DFT results

tetragonal In3AsSb2 in I-4m2, No. 119, biaxially strained by +1.5% in the (001) plane | DFT-LDA | theoretical band gap 0.0 eV